{"compound": "CsAgMgTe₂", "space_group": "I-4m2, tetragonal", "method": "r²SCAN+rVV10", "∂E_g/∂p [meV/GPa]": 109, "theoretical band gap volume deformation potential [eV]": -2.68, "theoretical dE_g^dir/d ln V [eV]": -2.68, "bulk modulus −V(∂P/∂V) [GPa]": 24.6}
{"compound": "C12H18Cu4I4N4", "space_group": "P-1", "method": "r²SCAN+rVV10", "∂E_g/∂p [meV/GPa]": 111, "theoretical band gap volume deformation potential [eV]": -2.03, "theoretical dE_g^dir/d ln V [eV]": -2.02, "bulk modulus −V(∂P/∂V) [GPa]": 18.3}
{"compound": "Li5TaO5", "space_group": "C2/m", "method": "r²SCAN", "∂E_g/∂p [meV/GPa]": 10.5, "theoretical band gap volume deformation potential [eV]": -1.12, "theoretical dE_g^dir/d ln V [eV]": 0.65, "bulk modulus −V(∂P/∂V) [GPa]": 107}
{"compound": "ScGaS3", "space_group": "Pnma", "method": "r²SCAN", "∂E_g/∂p [meV/GPa]": 16.3, "theoretical band gap volume deformation potential [eV]": -0.59, "theoretical dE_g^dir/d ln V [eV]": 1.03, "bulk modulus −V(∂P/∂V) [GPa]": 36.1}